DFT results

DFT-HSE06 predicts that Ca₃Sc₄O₉ (space group R3, No. 146) has a computed least direct gap of 5.78 eV. DFT-r2SCAN gives the (130) surface plane of Nd₂Rh₄In₃ (space group Cmce, No. 64) a work function of 3.8 eV.